| crystal | symmetry | case | functional | remark | result |
|---|---|---|---|---|---|
| W3Ge2Si4 | C222 | - | HSE06 | - | calculated Eg 0.3 eV |
| Sc₄SiSe₃ | I4/mmm, no. 139 | -2% uniaxial strain along [100] | PBEsol | without LO-TO splitting | highest-frequency Γ mode without LO–TO splitting 369 cm⁻¹ |
| NbVMo₂ | Fm3̄m, no. 225 | - | PBEsol | without LO-TO splitting | highest-frequency Γ mode without LO–TO splitting 278 cm⁻¹ |
| PbCdSe₂ | R3̄m, no. 166 | -1% uniaxial strain along [0001] | PBEsol | - | calculated minimum direct energy gap 0.630 eV |
| Ag₂Ga₂SSe₃ | C2, no. 5 | +1.6% biaxial strain in the (001) plane | PBEsol | - | V/N 24 Å³ per atom |
| Ca₄Cu | Pm3̄m, no. 221 | - | r2SCAN-L | - | density of states within about 0.2 eV of the Fermi energy 0.936 states/eV per atom |
| AuAs | P-3m1 | on the lattice of PtAs | HSE12s | - | density of states within about 0.2 eV of the Fermi energy 0.320 states/eV per atom; ⟨vF⟩ 9.813 10⁵ m/s |
| BiTeS | C2/m, no. 12 | +2.4% uniaxial strain along [010] | LDA | - | V/N 29 Å³ per atom |
| AsOBr | P4/nmm | - | r2SCAN | - | electron effective mass 0.26 m0 |
| AuPt₂ | P3̄m1, no. 164 | - | PET-OMAD-S (machine-learned potential) | - | single-crystal elastic constant C44 20.30 GPa; isotropic Poisson ratio (VRH) 0.418; speed of sound (longitudinal, polycrystalline) 3.691 km s⁻¹; vt (polycrystal) 1.386 km s⁻¹; Debye temperature (elastic) 187.3 K |
| Ti4AuAg | P4/mmm | - | PBEsol | - | incompressibility 136 GPa |
| Li5Ag | P-62m | - | HISS+SOC | - | density of states within about 0.2 eV of the Fermi energy 0.342 states/eV per atom |
| HfN | P6₃/mmc, no. 194 | - | rMGGAC | - | density of states within about 0.4 eV of the Fermi energy 0.236 states/eV per atom |
| Na₃TeO₃F₃ | R3, no. 146 | at 12 GPa | r2SCAN | - | calculated Eg 3.9 eV |
| PtAu5 | Cmmm | - | LDA | - | calculated Eg 0.0 eV |
| ordered SnSe₀.₇₅Te₀.₂₅ | Pmmm, no. 47 | - | r2SCAN | - | ρ_calc 6.107 g/cc; ⟨dNN⟩ 3.024 angstrom; unit-cell parameter a 4.318 angstrom; cell length b 6.123 angstrom; cell parameter along the c axis 8.631 angstrom; Sn-site bond length averaged over the 6 nearest neighbours 3.056 angstrom |